Ti2NbRu6Al3 (C2/m), neutral titanium on the ruthenium site (Ti_Ru) (next to 4 Al, 1 Nb and 3 Ti), periodic cell with 24 atoms by r²SCAN → density of states N(E) averaged over approximately EF ± 0.4 eV 0.483 states/eV per atom
Ti3FeN (Cmcm), (110)-oriented surface, 5.7 Å thick by PET-OMat-S (machine-learned potential) → surface energy per unit area 2.02 J/m2